{"formula": "antipolar orthorhombic (Pbca) Hf0.5Zr0.5O2 with Ga on 6.25% of the cation sites and compensating vacancies on 1.56% of the O sites", "case": "clamped to the polar phase's (001) plane at +1% biaxial strain, in its own lowest orientation, one quasi-random Hf15Zr15Ga2O63 cell", "xc": "DFT-r2SCAN", "remark": "not checked against measurements", "energy relative to the polar orthorhombic Pca2_1 film [meV per formula unit]": 2.2}